CdGeN<sub>2</sub> (11-20) surface (#156), 9.8 Å film | MACE-MPA-0 (machine-learned potential) | surface energy γ 0.61 J/m2
Ir<sub>2</sub>RuSi<sub>6</sub> (100) surface (#139), 7.9 Å film | PET-OMat-S (machine-learned potential) | surface energy γ 1.27 J/m2
GeLi<sub>2</sub>PbS<sub>4</sub> (100) surface (#121), 16.2 Å film | PET-OMat-S (machine-learned potential) | surface energy γ 0.34 J/m2
GdScSi<sub>2</sub> (010) surface (#38), 6.3 Å film | PET-OMat-S (machine-learned potential) | surface energy γ 1.55 J/m2
Cl<sub>5</sub>K<sub>3</sub>Na<sub>2</sub> (100) surface (#71), 6.2 Å film | DFT-PBEsol | surface energy γ 0.31 J/m2
Co<sub>2</sub>Ge<sub>2</sub>Y (100) surface (#139), 5.9 Å film | DFT-PBEsol | surface energy γ 2.06 J/m2
ZB InP (110) surface, 16.8 Å film | Vashishta (force field) | surface energy γ 0.60 J/m2; vs expt.: surface energy 0.86 J/m² (single crystal, (110) face, indentation bend fracture)
SeTe (001) surface (#123), 9.4 Å film | DFT-PBE | surface energy γ 0.10 J/m2
Si<sub>4</sub>TiZr (010) surface (#38), 5.4 Å film | DFT-PBE (remark: doubtful: it includes the strain energy of another functional's geometry) | surface energy γ 2.03 J/m2
MgTe (10-10) surface (#181), 6.5 Å film | DFT (r2SCAN) | surface energy γ 0.39 J/m2
theta-Al2Cu (I4/mcm), (100) surface, 6.0 Å film | DFT (r2SCAN) | surface energy γ 1.41 J/m2
B2 FeRh (110) surface (#221), 4.3 Å film | DFT-PBE | surface energy γ 1.86 J/m2